Calculated properties

pristine Re(0001), ordered monolayer of the thiol C6H6S (R-SH → RS* + ½ H2, R = phenyl), 5.08 molecules per nm², 2 per cell; rev-vdW-DF2; average number of bonds to the surface 3 per molecule; mean bond length between adsorbate S and surface Re 2.40 angstrom
pristine Pt(111), ordered monolayer of the carboxylic acid C7H6O2 (R-COOH → RCOO* + ½ H2, R = phenyl), 4.28 molecules per nm², 2 per cell; rev-vdW-DF2; average number of bonds to the surface 2 per molecule; mean bond length between adsorbate O and surface Pt 2.10 angstrom
clean hexagonal La2O3(0001), ordered monolayer of the thiol C6H6S (R-SH → RS* + H*, R = phenyl, H* on a surface anion), 2.99 molecules per nm², 2 per cell; rev-vdW-DF2 (remark: includes a rearrangement of the surface); average number of bonds to the surface 3 per molecule; mean bond length between adsorbate S and surface La 3.17 angstrom; distance from the adsorbed molecule's C to the surface La it is bonded to 3.36 angstrom
bare (10-10) surface of AlN, ordered monolayer of the phosphonic acid C6H7O3P (R-PO(OH)2 → RPO3H* + H*, R = phenyl, H* on a surface anion), 2.59 molecules per nm², 2 per cell; rev-vdW-DF2 (remark: protons moved, so the layer isn't quite the equation's product); average number of bonds to the surface 2 per molecule; mean bond length between adsorbate O and surface Al 1.77 angstrom
bare monoclinic ZrO2(-111), ordered monolayer of the thiol C6HF5S (R-SH → RS* + H*, R = pentafluorophenyl, H* on a surface anion), 2.25 molecules per nm², 1 per cell; rev-vdW-DF2; average number of bonds to the surface 2 per molecule; mean bond length between adsorbate S and surface Zr 2.80 angstrom
pristine W(110), ordered monolayer of the carboxylic acid C13H26O2 (R-COOH → RCOO* + ½ H2, R = dodecyl), 4.72 molecules per nm², 1 per cell; rev-vdW-DF2 (remark: a carboxylate has bent over, and binds through its carbon too); average number of bonds to the surface 6 per molecule; mean bond length between adsorbate C and surface W 2.47 angstrom